Ge2SiC(11-20) surface (R3m), 3.5 Å thick film by DFT-PBE → IP 4.90 eV
BeSiP2(11-20) surface (R3m), 10.8 Å thick film by WC → IP 5.28 eV
NaZnP(100) surface (P4/nmm), 12.0 Å thick film by PBE+D3(BJ) → IP 3.68 eV
3R-GaSe, ultrathin sheet, number of layers: 1 by PBE+D3(BJ) → IP 5.86 eV [experiment: GaSe (phase not stated): ionisation energy = 5.4 eV]